When tetragonal Ce2HfN2S2 (I4/mmm) is calculated with PBEsol, the density is 7.454 g/cm³, the mean distance to the nearest neighbour is 2.380 Å, the lattice constant a is 4.172 Å, the lattice constant c is 14.10 Å and the mean distance from the Ce site to its 14 nearest neighbours is 3.044 Å.

When TaPt3 (Pm-3m) (+2% biaxial strain in the (110) plane) is calculated with r2SCAN, the density is 19.86 g/cm³, the mean distance to the nearest neighbour is 2.755 Å, the shortest distance from Ta to its first shell of neighbours is 2.755 Å, the longest distance from Ta to its first shell of neighbours is 2.867 Å and the strain normal to the (110) plane is -1.974 %.

We ran r2SCAN on rhombohedral PbNiC2O6 (R-3m) and found that its density is 5.585 g/cm³, its mean distance to the nearest neighbour is 1.519 Å, its lattice constant a is 4.947 Å, its lattice constant c is 16.24 Å and its mean distance from the Ni site to its 6 nearest neighbours is 2.030 Å.

We ran r2SCAN on tetragonal OsPd8 (I4/mmm) and found that its density is 12.94 g/cm³, its mean distance to the nearest neighbour is 2.715 Å, its lattice constant a is 8.269 Å, its lattice constant c is 3.909 Å and its mean distance from the Os site to its 12 nearest neighbours is 2.731 Å.

We ran r²SCAN+rVV10 on rhombohedral Zr4Te3SeH4I4 (R3m) and found that its density is 6.149 g/cm³, its mean distance to the nearest neighbour is 2.533 Å, its lattice constant a is 7.496 Å, its lattice constant c is 22.29 Å and its mean distance from the Zr site to its 3 nearest neighbours is 2.165 Å.

When rhombohedral K5CuAs2 (R-3m) is calculated with HSE06, the density is 2.704 g/cm³, the mean distance to the nearest neighbour is 3.018 Å, the lattice constant a is 5.711 Å, the lattice constant c is 26.66 Å and the mean distance from the K site to its first shell of neighbours is 3.743 Å.

When orthorhombic Pb2SnO4 (Pnma) is calculated with r2SCAN, the density is 7.701 g/cm³, the mean distance to the nearest neighbour is 2.049 Å, the lattice constant a is 7.753 Å, the lattice constant b is 6.044 Å, the lattice constant c is 10.99 Å and the mean distance from the Sn site to its 4 nearest neighbours is 1.960 Å.

We ran PBEsol on orthorhombic Co5Ni3Fe2 (Amm2) and found that its density is 9.190 g/cm³, its mean distance to the nearest neighbour is 2.450 Å, its lattice constant a is 3.997 Å, its lattice constant b is 2.460 Å, its lattice constant c is 21.40 Å and its mean distance from the Fe site to its 12 nearest neighbours is 2.462 Å.

We ran r2SCAN on tetragonal Ni2Mo2Si3Ge (P4mm) and found that its density is 7.511 g/cm³, its mean distance to the nearest neighbour is 2.528 Å, its lattice constant a is 3.035 Å and its lattice constant c is 11.19 Å.

We ran HSE06 on cubic Li3TaO4 (I-43m) and found that its density is 5.937 g/cm³, its mean distance to the nearest neighbour is 1.966 Å, its lattice constant a is 8.409 Å and its mean distance from the Ta site to its 3 nearest neighbours is 1.878 Å.

We ran r2SCAN on rhombohedral Sn4ZnTe5 (R-3m) and found that its density is 6.434 g/cm³, its mean distance to the nearest neighbour is 3.102 Å, its lattice constant a is 4.420 Å, its lattice constant c is 53.91 Å and its mean distance from the Sn site to its 6 nearest neighbours is 3.163 Å.

We ran r2SCAN on tetragonal In4Ga2N3As3 (P-4m2) and found that its density is 6.090 g/cm³, its mean distance to the nearest neighbour is 2.262 Å, its lattice constant a is 3.803 Å, its lattice constant c is 16.32 Å and its mean distance from the N site to its 4 nearest neighbours is 2.192 Å.

When tetragonal YAg2In2 (I4/mmm) is calculated with r2SCAN, the density is 7.731 g/cm³, the mean distance to the nearest neighbour is 2.834 Å, the lattice constant a is 4.260 Å, the lattice constant c is 12.65 Å and the mean distance from the In site to its 8 nearest neighbours is 2.917 Å.

When tetragonal MgLi2GeSe4 (I-42m) is calculated with r2SCAN, the density is 3.694 g/cm³, the mean distance to the nearest neighbour is 2.435 Å, the lattice constant a is 5.726 Å, the lattice constant c is 11.70 Å and the mean distance from the Li site to its 4 nearest neighbours is 2.516 Å. Experimentally, MgLi2GeSe4 (orthorhombic) has a density of 3.686 g/cm³ (single crystal, 153 K, calculated from X-ray cell).

We ran HSE06 on tetragonal Ag2UO4 (I4/mmm) and found that its density is 7.897 g/cm³, its mean distance to the nearest neighbour is 2.066 Å, its lattice constant a is 4.410 Å, its lattice constant c is 11.20 Å and its mean distance from the Ag site to its first shell of neighbours is 2.238 Å.

We ran r2SCAN on orthorhombic ZrSc2Pt3In3 (Amm2) and found that its density is 10.57 g/cm³, its mean distance to the nearest neighbour is 2.793 Å, its lattice constant a is 3.497 Å, its lattice constant b is 13.13 Å, its lattice constant c is 7.598 Å and its mean distance from the In site to its 4 nearest neighbours is 2.750 Å.